First-principles data

The ligand transfer O* + BF3 → O-BF2* + F*, which hands F to a top Si atom (originally bonded to 4 O) on a-SiO2 with 1.4 free OH/nm² (1.45 nm² cell) was studied in r2SCAN+rVV10 (remark: not checked against measurements; one patch of a glass that a learned potential made; the site is in a strained three-membered ring; the surface is metastable, as it has a lower form), where its binding energy of the reactant on the surface before reaction (negative if bound) equals -0.57 eV and its energy change from the separated reactants to the product equals -1.99 eV.
A Ga atom (with a share of the trapped electrons; neighbours O at 1.87, 1.87 and 1.88 Å; nearest metal In at 2.66 Å; 1.64 Å from the defect) at an O vacancy (charge 0; the missing O was bonded to 2 In and 2 Ga; nearest metals Ga at 1.6 Å, In at 1.8 Å, In at 2.5 Å, Ga at 2.8 Å and Zn at 2.9 Å) in non-crystalline In–Ga–Zn oxide with [In]:[Ga]:[Zn] = 2:3:1 was studied in LAK ΔSCF on r2SCAN geometries (remark: not checked against measurements; a learned potential made the glass), where its Ga 2p BE shift vs. mean Ga BE of the defect-free film equals -0.27 eV.
Within r2SCAN+rVV10, the reaction Ti(NMe2)3* → Ti(NMe2)2* + NMe2* (further dissociation; following Ti(NMe2)4 → Ti(NMe2)3* + NMe2*; the grafted Ti is bonded to three N of the surface) on bare β-Si3N4(0001) (1.50 nm² cell) (remark: the saddle may be that of another motion) is found to have a zero-point correction to the activation barrier (from the start of the path) of -0.04 eV.
Interstitial As in HfSiO4 (I41/amd) was studied in HSE06 (remark: a lower state may be missing; an unsure finite-size correction; the host's gap may be too narrow; this method missed its lab check), where its transition level ε(+5/+3) measured from the VBM equals 1.91 eV and its transition level ε(+5/+3) measured down from the CBM equals 5.33 eV.
A pair made of a sulfur dopant on a phosphorus site and the gallium vacancy in gallium phosphide GaP (charge 0, spin 1, about C3v symmetry, nucleus: S with 3 Ga at 2.35 Å, part of the defect, 3.81 Å from the atom with the most spin) was studied in DD-PBE0 on HSE06 geometries, where its e²Qq/h of ³³S equals 17.0 MHz and its Voronoi spin population of the atom equals 0.009 electrons.
Within BEEF-vdW on rev-vdW-DF2 geometries, an ordered monolayer of the thiol C6HF5S (R-SH → RS* + ½ H2, R = pentafluorophenyl) on pristine (111) facet of Ni (2.75 molecules per nm², 1 per cell) (remark: this kind of calculation missed its lab check; such changes were mostly too negative; a lower structure may have been missed) is found to have a work-function modification Δϕ due to the coating of -0.13 eV.
An H atom (neighbours In at 1.81 Å (which has 4 O), In at 2.15 Å (5 O); nearest O at 2.58 and 2.64 Å) at an O vacancy holding one H (charge +1; as H on metal; the missing O was bonded to 3 In; nearest metals In at 2.0 Å, In at 2.3 Å, In at 2.4 Å, In at 3.1 Å and In at 3.2 Å) in amorphous oxide of In and Zn in the atomic ratio 2:1 was studied in LAK on r2SCAN geometries (remark: such values missed their lab check, which had only other elements; a learned potential made the glass; the structure isn't a minimum in HSE06), where its ²H QCC (C_Q) equals 0.043 MHz and its asymmetry parameter of the nuclear quadrupole interaction equals 0.63.
A pair made of a magnesium dopant on a hafnium site and a scandium dopant on a hafnium site in ferroelectric orthorhombic HfO2 (charge 0, spin 1/2, about C1 symmetry, nucleus: Hf with 7 O at 2.07 to 2.23 Å, 2.12 Å from the atom with the most spin) was studied in HSE06 (remark: a lower, rearranged state exists; the electron may be partly the host's own; the isotropic part lacks core polarization), where its ¹⁷⁷Hf isotropic hyperfine parameter a_iso equals -19.9 MHz and its axial part (A∥ − A_iso)/2 of the ¹⁷⁷Hf hyperfine tensor equals -0.72 MHz.
C on Si's site next to interstitial H in 3C-SiC (F-43m) (3C polytype, charge 0, spin 1/2, about C3v symmetry, nucleus: C with 4 Si at 1.88 to 1.89 Å, 4.37 Å from the atom with the most spin, mean of 3 alike) was studied in HSE06, where its smallest-magnitude principal value of the ¹³C hyperfine tensor equals 21.6 MHz, its ¹³C hyperfine tensor eigenvalue with the second-largest absolute value equals 21.6 MHz, its largest-magnitude principal value of the ¹³C hyperfine tensor equals 25.2 MHz and its core contribution to A_iso(¹³C) equals -0.68 MHz.
P_i migration in tetragonal ruthenium oxide RuO2 (P42/mnm, No. 136) (at the highest saddle for diffusion in three dimensions, P next to 5 O) was studied in r2SCAN (remark: run without spin, though r2SCAN would give the crystal moments), where its QTAIM atomic charge q(P) equals 3.16 e and its QTAIM atomic basin volume of P equals 4.0 Å³.
Within PBEsol ΔSCF on r2SCAN+rVV10 geometries, an S atom (bonded to C, and to Ti of the surface) of intact adsorbed COS on clean (100)-oriented TiN surface (coverage 0.86 per nm²) (remark: not checked against measurements) is found to have a ΔBE(S 2p3/2) vs. S bonded to C in COS(g) (adsorbate-free surface work function Φ added) of -5.90 eV.
Hf on Al's site next to Mg on Al's site in α-Al2O3 (R-3c) (charge 0) was studied in r2SCAN, where its Al Bader charge averaged over 2 atoms located 3.6 Å from the center of the defect equals 2.51 e and its Bader partial charge q on one oxygen atom lying 5.2 Å from the defect center equals -1.67 e.